First-principles data

CH3CH(CH2)NC(CH3)NC(CH2)CH2* → CH3C(N)NC(CH2)CH2* + CH3CHCH2* on Cu(111) by rev-vdW-DF2 -> N-C bond length in the transition state (breaking bond) 2.13 Å, ν_imag of the transition state (magnitude, slab frozen) 384 cm^-1, transition-state net Bader charge of the adsorbate -1.05 e, ZPE correction to the forward barrier -0.09 eV